Sc$_{3}$InN$_{4}$ in Pmmm, no. 47, biaxially strained by +2.4% in the (010) plane by PBEsol => lowest optical phonon at the zone centre (negative if imaginary) 104.0 cm⁻¹
Ba$_{2}$TlVO$_{6}$ in I4/m, no. 87 by HSE06 (remark: doubtful) => lowest optical phonon at the zone centre (negative if imaginary) 50.29 cm⁻¹
BaSrAl4S4Se4 in C222, at 4 GPa by HSE12 => lowest optical phonon at the zone centre (negative if imaginary) 33.25 cm⁻¹
BaWO3 in Pm-3m by HSE06 => lowest optical phonon at the zone centre (negative if imaginary) 126.7 cm⁻¹